formula; system; functional; remark; stacking fault energy [J/m²]
stacking fault on (0 0 1) with displacement vector 1/4[1 1 0] in C54 TiSi2; a shortest, c longest; GGA-PBEsol; not checked against measurements; 0.184
extrinsic stacking fault on (1 1 1) with displacement vector 1/6[1 1 -2] on each of two planes in fcc Rh; -; r²SCAN; not checked against measurements; 0.237
superlattice intrinsic stacking fault on (1 1 1) with displacement vector 1/3[-1 -1 2] in L12 Al3Sc; -; RPBE; not checked against measurements; 0.198
the superlattice extrinsic stacking fault on (1 1 1) with displacement vector 1/3[-1 -1 2] on each of two planes in L12 Al3Lu; -; r²SCAN; not checked against measurements; 0.073
I1 stacking fault on (0 0 0 1) with displacement vector 1/6[2 0 -2 3] in hcp Ru; -; r²SCAN; not checked against measurements; 0.363
intrinsic stacking fault on (1 1 1) with displacement vector 1/6[1 1 -2] in fcc Al; -; r²SCAN; not checked against measurements; 0.150
extrinsic stacking fault on (1 1 1) with displacement vector 1/6[1 1 -2] on each of two planes in fcc Cu; -; GGA-PBEsol; not checked against measurements; 0.050
superlattice extrinsic stacking fault on (1 1 1) with displacement vector 1/3[-1 -1 2] on each of two planes in L12 Al3Li; -; r²SCAN; not checked against measurements; 0.094